Crystal  Space group  Method  Distance to the next valence band [eV]
RbNaThCl6  P-31c  r²SCAN+rVV10  0.00
KBi4F13  I-4  r2SCAN  0.06
C22H17As  P2_1, No. 4  r²SCAN+rVV10  0.00
C17H16BrNO  P2_1, No. 4  r²SCAN+rVV10  0.04
HI (hydrogen iodide)  C2/c, No. 15  r²SCAN+rVV10  0.27
RbK2AlP2  Ibam  r²SCAN+rVV10  0.36
Sr3SnBr8  C222, No. 21  r²SCAN+rVV10  1.15
BiSnTaO6  P-31c, No. 163  r2SCAN  1.14
RbZnAuS2  Cmme, No. 67  r²SCAN+rVV10  0.75
C17H18ClNO  P-1  r²SCAN+rVV10  0.17
K11Cd2Sb5  P-1, No. 2  r²SCAN+rVV10  0.00
GaGeSe  R-3m, No. 166  r²SCAN+rVV10  0.03
K3NaNp2O9  P-3m1, No. 164  r2SCAN  0.00
Ag3PS3  P2_1/c, No. 14  r2SCAN  0.00
SrBi4Si3O13  P63  r2SCAN  0.00
Cs2AgTaS4  Fddd, No. 70  r²SCAN+rVV10  0.00